PBEsol on HSE06 geometries gives an oxygen vacancy defect next to carbon on the oxygen site in monoclinic ZrO2 (space group P2_1/c, No. 14) (charge -1, spin 1/2, on the O site with 4 Zr at a mean 2.21 Å and the O site with 3 Zr at a mean 2.09 Å, about C1 symmetry, nucleus: Zr with 7 O at 2.06 to 2.28 Å, 3.39 Å from the atom with the most spin) (remark: not checked against measurements) a ⁹¹Zr quadrupole coupling constant CQ of -24.4 MHz.